Calculated properties

| compound | symmetry | theory | result |
|---|---|---|---|
| Co2PoO3Cl2 | P21/m | r2SCAN+U+rVV10 | hole density of states mass 5.5 m_e; effective density of valence states at 300 K 3.3e+20 per cm³; distance to the next valence band of its spin 0.00 eV |
| C4H6FKN2O6S | P-1 | r2SCAN+rVV10 | hole density of states mass 13 m_e; effective density of valence states at 300 K 1.2e+21 per cm³; distance to the next valence band 0.01 eV |
| AuInS2 | Ibam | r2SCAN+rVV10 | hole density of states mass 0.62 m_e; effective density of valence states at 300 K 1.2e+19 per cm³; distance to the next valence band 1.15 eV |
| alpha-GeSe | Pnma | r2SCAN+rVV10 | hole density of states mass 1.3 m_e; effective density of valence states at 300 K 3.8e+19 per cm³; distance to the next valence band 0.36 eV |
| InGaS3 | P1 | r2SCAN+rVV10 | hole density of states mass 5.4 m_e; effective density of valence states at 300 K 3.1e+20 per cm³; distance to the next valence band 0.02 eV |
| Cd2SnBr6 | C2/m | r2SCAN+rVV10 | hole density of states mass 3.7 m_e; effective density of valence states at 300 K 1.8e+20 per cm³; distance to the next valence band 1.16 eV |
| SnSe | Cmcm | r2SCAN+rVV10 | hole density of states mass 1.1 m_e; effective density of valence states at 300 K 3e+19 per cm³; distance to the next valence band 1.14 eV |
| CoO2 | C2/m | r2SCAN+U+rVV10 | hole density of states mass 4.1 m_e; effective density of valence states at 300 K 2.1e+20 per cm³; distance to the next valence band of its spin 0.11 eV |
| C8H8HoNO9 | P-1 | r2SCAN+rVV10 | hole density of states mass 11 m_e; effective density of valence states at 300 K 9.5e+20 per cm³; distance to the next valence band 0.07 eV |
| PrYNBr3 | C2/m | r2SCAN+rVV10 | hole density of states mass 6.6 m_e; effective density of valence states at 300 K 4.2e+20 per cm³; distance to the next valence band 0.37 eV |
| ZnBrCl | Cmc21 | r2SCAN+rVV10 | hole density of states mass 2.0 m_e; effective density of valence states at 300 K 7e+19 per cm³; distance to the next valence band 0.01 eV |
| UTe2Cl2 | C2/m | r2SCAN+rVV10 | hole density of states mass 3.4 m_e; effective density of valence states at 300 K 1.5e+20 per cm³; distance to the next valence band of its spin 0.20 eV |